orthorhombic TiWSi2O8 in Imm2, No. 44 was studied in rVV10, where its density of states within about 0.4 eV of the Fermi energy equals 0.320 states/eV per atom, its spin polarization P close to the Fermi level equals 27.96 % and its largest atomic spin magnetic moment equals 0.477 μB. FeCoSi2 in C2/m was studied in LDA, where its density of states within about 0.4 eV of the Fermi energy equals 0.659 states/eV per atom, its spin polarization P close to the Fermi level equals 19.27 % and its largest atomic spin magnetic moment equals 0.459 μB.